Simulation summary

We ran HSE06 hybrid DFT on Ta2PtPd in Cmmm and found that its electronic DOS in a window of about ±0.2 eV centered on the Fermi energy is 0.475 states/eV per atom, its Fermi-surface average of vF is 6.726 10⁵ m/s, its isotropic shear modulus μ (Hill approximation) is 107.7 GPa, its Young's modulus (Voigt–Reuss–Hill average) is 282.0 GPa, its Poisson's ratio (Hill) is 0.310 and its longitudinal wave velocity of the polycrystalline aggregate is 4.764 km/s.
We ran PET-MAD-S 1.6 (machine-learned potential) on WInO₄ in No. 65 and found that its lowest optical phonon frequency at Γ (imaginary shown as negative) is 101.8 cm-1.